First-principles data

Br6 Mn1 V2 in C2/m, two-dimensional structure, 2 layers by r²SCAN+rVV10 (remark: not the ground state) -> conduction band minimum below the vacuum level 3.67 eV
KLiMgO2 in C2/m, (100) surface, 9.3 Å film by HISS -> conduction band minimum below the vacuum level 1.12 eV
Al2 Ba1 Te4(101) surface in P4/nbm, 7.8 Å film by WC -> conduction band minimum below the vacuum level 3.10 eV
Cd2 Ge1 Se4(101) surface in I$\bar{4}$2m, 15.7 Å film by HSE06 -> conduction band minimum below the vacuum level 4.08 eV
Ag1 Br4 Cl1 Pb2(100) surface in C2/m, 17.8 Å film by PBEsol -> conduction band minimum below the vacuum level 4.42 eV
germanium(II) iodide in R$\bar{3}$m, two-dimensional structure, 3 layers by r2SCAN -> conduction band minimum below the vacuum level 3.63 eV
I1 Li2 O6 Y1(11$\bar{2}$0) surface in R$\bar{3}$, 7.7 Å film by HISS -> conduction band minimum below the vacuum level 4.52 eV
silver monochloride(100) surface in P4$_2$/mnm, 7.1 Å film by mTASK -> conduction band minimum below the vacuum level 2.77 eV [measured: AgCl (Fm-3m): electron affinity = 3 eV]